We ran r2SCAN meta-GGA on the (100) surface of In5Se8 [F-43m] and found that its IP is 5.91 eV. We ran r2SCAN meta-GGA on the (100) facet of cubic Sc2ZnS4 [Fd-3m] and found that its IP is 6.17 eV. When the (01-12) facet of rhombohedral MoYF6 [R-3] is calculated with r2SCAN+U, the IP is 6.81 eV. We ran r2SCAN meta-GGA on the (10-1) facet of X2-scandium oxyorthosilicate and found that its IP is 7.53 eV. When the (001) facet of monoclinic nitronium tetranitratoaurate (Au(NO2)(NO3)4) [P21/c] is calculated with r2SCAN meta-GGA, the IP is 8.19 eV. When the (100) facet of xenotime-type scandium orthophosphate is calculated with r2SCAN meta-GGA, the IP is 7.93 eV. We ran r2SCAN+rVV10 on the (100) facet of orthorhombic TlNaS3 [Cmc21] and found that its IP is 5.20 eV. When the (110) facet of spiroffite (Mn2Te3O8) is calculated with r2SCAN+U, the IP is 5.40 eV. When the (101) facet of triclinic K2GeSe3 [P-1] is calculated with r2SCAN+rVV10, the IP is 4.91 eV. When the (110) surface of Na4UO5 [I4/m] is calculated with r2SCAN+rVV10, the IP is 4.47 eV. When the (100) facet of tetragonal CaAs2 [I4122] is calculated with r2SCAN meta-GGA, the IP is 3.61 eV. When the (001) facet of orthorhombic rubidium metaphosphate (RbPO3) [Pnma] is calculated with r2SCAN+rVV10, the IP is 6.35 eV. When the (100) surface of Sr3Hf2O7 [Cmc21] is calculated with r2SCAN meta-GGA, the IP is 4.33 eV. When the (110) facet of half-Heusler RhZrSb is calculated with r2SCAN meta-GGA, the IP is 4.09 eV. When the (010) facet of wurtz-stannite CdCu2SiSe4 is calculated with r2SCAN+rVV10, the IP is 5.10 eV. We ran r2SCAN+rVV10 on the (0001) facet of 2H-cadmium(II) iodide and found that its IP is 6.61 eV. We ran r2SCAN+rVV10 on the (100) facet of tetragonal Ba2S3 [I41md] and found that its IP is 4.23 eV. We ran r2SCAN meta-GGA on the (001) surface of LiCa2Nb3O10 [P21/c] and found that its IP is 5.47 eV. When the (0001) surface of 2H-WTe2 [P63/mmc] is calculated with r2SCAN+rVV10, the IP is 4.84 eV. When the (0001) facet of hexagonal BaZnBO3F [P-6] is calculated with r2SCAN meta-GGA, the IP is 4.64 eV. When the (10-14) surface of KLaS2 [R-3m] is calculated with r2SCAN+rVV10, the IP is 4.96 eV. When the (310) facet of orthorhombic potassium pentazolate (KN5) [Cmcm] is calculated with r2SCAN meta-GGA, the IP is 5.38 eV. When the (10-10) facet of wurtzite magnesium telluride [P63mc] is calculated with r2SCAN+rVV10, the IP is 6.08 eV. We ran r2SCAN meta-GGA on the (100) facet of orthorhombic sodium metasilicate (Na2SiO3) [Cmc21] and found that its IP is 4.75 eV.